Simulation summary

Task: estimate the PBE result for TaCr5N6 (Cm, monoclinic).
Answer: density ρ 8.404 g/cm³, mean nearest-neighbour distance 2.012 Å, cell length a 7.080 Å, b-axis length 2.744 Å, unit cell dimension c 10.94 Å and conventional unit cell angle β 102.5 degrees

Task: estimate the PBEsol result for FeCo3Pt2 (P3m1, trigonal).
Answer: density ρ 13.87 g/cm³, mean nearest-neighbour distance 2.502 Å, cell length a 2.628 Å, unit cell dimension c 24.92 Å and mean distance between the platinum site and the 12 closest atoms 2.695 Å